First-principles data

| compound | case | theory | remark | ΔE_seg (bulk Ir substitutional reference, negative = exothermic segregation) [eV] |
|---|---|---|---|---|
| Ge solute at the fcc Ir Σ5 (001) twist grain boundary | Ir substitutional site, 1.2 Å off the boundary plane, 1 solute/0.74 nm² | r2SCAN | this method missed its lab check | -0.84 |